## Sc3Al2N5 (I4/mmm), (110) surface, 6.5 Å film
DFT-PBEsol results
calculated bandgap energy: 0.97 eV

## MgTaN2 (P4/mmm), (110) surface plane, film 8.7 angstroms in thickness
DFT-r2SCAN results
γ_surf: 1.35 J/m2

## YSc2N3 (P-3m1)
DFT-PBE results
D(E) averaged from about 0.4 eV below to about 0.4 eV above EF: 0.039 states/eV per atom

## bcc Fe (Im-3m), (111) surface, 5.6 Å film
DFT-PBE results
D(E) averaged from about 0.2 eV below to about 0.2 eV above EF: 1.208 states/eV per atom
near-EF spin polarization: -45.71 %
maximum atom-resolved spin moment: 3.041 μ_B

## 3R-molybdenum(IV) selenide, isolated sheet, layer count 3
DFT (LDA) results
remark: doubtful
valence band maximum below the vacuum level: 5.25 eV

## SiS2 (silicon(IV) sulfide) (P3221)
DFT-PBEsol results
formation energy from the elements: -0.56 eV/atom
experimental value: SiS2 (Ibam): formation enthalpy = -250.6 kJ/mol, or -0.8658 eV/atom (298 K)

## cubic SbNa3 (Fm-3m), (110) surface plane, film 8.0 angstroms in thickness
DFT-r2SCAN results
valence band maximum below the vacuum level: 3.63 eV
experimental value: SbNa3 (P63/mmc): ionisation energy = 3.1 eV (film, effective photoemission threshold of photocathode)

## ordered WS1.5Se0.5 (P-3m1), Sb at the Se position, 1 of 6 replaced
DFT (LDA) results
remark: doubtful
total magnetization of the cell: 0.015 μ_B
maximum atom-resolved spin moment: 0.004 μ_B

## ordered Sc0.5Al0.5N (P4/mmm), (110) surface plane, film 8.7 angstroms in thickness
DFT (LDA) results
remark: doubtful: it includes the strain energy of another functional's geometry
γ_surf: 1.46 J/m2

## LiAlS2 (lithium aluminum disulfide) (I-42d)
DFT-PBE results
ρ_calc: 2.010 g/cm3
mean nearest-neighbor separation: 2.323 Å
a-axis lattice constant: 5.615 Å
lattice parameter c: 10.28 Å
average distance between Al and its 4 nearest neighbours: 2.277 Å

## ordered Zr0.5Ti0.5Si2 (F222), (110) surface plane, film 4.2 angstroms in thickness
DFT-PBEsol results
D(E) averaged from about 0.2 eV below to about 0.2 eV above EF: 0.437 states/eV per atom

## t-hafnium(IV) oxide, (100) surface plane, film 10.8 angstroms in thickness
DFT-r2SCAN results
EA: 1.84 eV
experimental value: HfO2 (phase not stated): electron affinity = 2.5 eV